First-principles data

compound & symmetry & case & method & remark & computed band gap [eV] & observed \\
\hline
La$_{2}$SnSe$_{5}$(100) surface & Pbam, orthorhombic & 4.0 Å film & DFT-LDA & - & 0.77 & bulk La2SnSe5 (phase not stated): optical gap = 1.65 eV \\
Sn2GeS2Se4 & C2/m & - & HISS & - & 1.34 & - \\
YFe$_{4}$As$_{2}$ & P4$_{2}$/mnm, tetragonal & - & MS-PBEl & - & 0.00 & - \\
PdNb$_{2}$S$_{2}$Se$_{4}$ & C2/m, monoclinic & free-standing 2D crystal, 2 layers & r²SCAN+rVV10 & - & 0.00 & - \\
HgZnS2 & Pmc21 & (010) surface, 6.9 Å film & GW (G₀W₀@PBE) & - & 2.79 & - \\
SrGe$_{2}$ (strontium digermanide) & R$\bar{3}$m, rhombohedral & (11$\bar{2}$0) surface, 8.2 Å film & optPBE-vdW & doubtful: the gap is so narrow that the bands may be crossed or inverted & 0.07 & - \\
NbPt$_{8}$(001) surface & I4/mmm, tetragonal & 7.8 Å film & r²SCAN & - & 0.00 & - \\
ordered Mg$_{0.8}$Zn$_{0.2}$In(110) surface & P4/mmm, tetragonal & 8.9 Å film & HSE & - & 0.00 & - \\
ScZrCu4Ga2 & P-6m2 & (11-20) surface, 4.2 Å film & r²SCAN & - & 0.00 & - \\
Hf$_{3}$Te$_{2}$ & I4/mmm, tetragonal & - & vdW-DF3-opt2 & - & 0.00 & - \\
In5NP4 & R3m & - & HISS & - & 0.21 & - \\
V$_{4}$Cr$_{5}$(110) surface & I4/mmm, tetragonal & 18.3 Å film & HISS & - & 0.00 & - \\
PbSnS$_{3}$ & Pnma, orthorhombic & - & GGA-PBEsol & - & 0.78 & band gap = 1.05 eV (orthorhombic) \\
YGe$_{2}$NbO$_{6}$(010) surface & Amm2, orthorhombic & 12.4 Å film & HISS & - & 4.20 & - \\
YAg2In & Fm-3m & (110) surface, 4.9 Å film & HISS & - & 0.00 & - \\
PtNiF2 & R-3m & (11-20) surface, 7.0 Å film & HSE12 & - & 0.00 & - \\